DFT results

With ωB97M-V/SMD//B3LYP-D4, we obtain for the third transition state in the aqueous cleavage of the Si-N bond of Si(NHSiH3)3-NH2 (a cluster model of silicon nitride) by H3PO4 with H3O⁺ (3 further explicit waters, etchant at 1 mol/L, its parts already together, associative path; at this point: Si-N breaks) a Si-N WBO (bond to leaving group) of 0.09, a net atomic charge of the silicon centre from intrinsic atomic orbitals of 1.79 e and a leaving N atom charge (IAO) of -0.87 e.

With ωB97M-V/SMD//B3LYP-D4, we obtain for the transition state of the second step of aqueous silicon–nitrogen bond cleavage by HCl in the silicon nitride model compound Si(NHSiH3)2(OH)–NHSiH3 (3 further explicit waters, etchant at 1 mol/L, its parts already together, associative path; at this point: Si-N breaks) a Si-N WBO (bond to leaving group) of 0.17, a net atomic charge of the silicon centre from intrinsic atomic orbitals of 1.66 e and a leaving N atom charge (IAO) of -0.99 e.